DFT results

* TaNbC2 (No. 164): DFT-PBEsol room-temperature resistivity 31.3 μΩ-cm
* AgCuGe2 (No. 164): DFT-PBEsol room-temperature resistivity 15.9 μΩ-cm
* Ru2GeSi (No. 225): DFT-PBEsol room-temperature resistivity 4.5 μΩ-cm
* hafnium nitride (HfN) (No. 225), using the HfC cell parameters: DFT-PBEsol (remark: doubtful) room-temperature resistivity 15.7 μΩ-cm; vs experiment: unstrained HfN (cubic, Fm-3m): resistivity = 33 μΩ cm (298 K)
* MoTaW2 (No. 123): DFT-r2SCAN room-temperature resistivity 4.1 μΩ-cm
* B1 lanthanum monotelluride, at 1.5 GPa: DFT-r2SCAN room-temperature resistivity 27.5 μΩ-cm; vs experiment: LaTe (NaCl type, Fm-3m) at ambient pressure: resistivity = 50 μΩ cm
* AlB2-type HfB2 (P6/mmm): DFT-PBEsol (remark: doubtful) room-temperature resistivity 4.7 μΩ-cm; vs experiment: resistivity = 11 μΩ cm
* RuNi (No. 166): DFT-PBEsol room-temperature resistivity 10.5 μΩ-cm
* NiAs-type nickel antimonide, uniaxial strain ε = +3% along [0001]: DFT-PBEsol room-temperature resistivity 8.6 μΩ-cm
* AlB2-type magnesium diboride: DFT-PBEsol (remark: doubtful) room-temperature resistivity 5.8 μΩ-cm; vs experiment: resistivity = 8 μΩ cm (AlB2 type, 273 K)
* NbTaW2 (No. 123): DFT-PBEsol room-temperature resistivity 4.7 μΩ-cm
* Ti2HfCN2 (I4/mmm): DFT-PBEsol room-temperature resistivity 25.1 μΩ-cm